Calculated properties

With DD-PBE0 on HSE06 geometries, we obtain for antimony incorporated on the lanthanum sublattice (Sb_La) in hexagonal La2O3 (charge +1, spin 1/2, about C3v symmetry, nucleus: La with 7 O at 2.34 to 2.66 Å, 3.65 Å from the atom with the most spin, mean of 3 alike) (remark: this charge is never the stable one; the isotropic part lacks core polarization) a ¹³⁹La isotropic hyperfine coupling constant of 8.12 MHz and an anisotropic ¹³⁹La hyperfine coupling constant b (A∥ = a + 2b) of 0.89 MHz.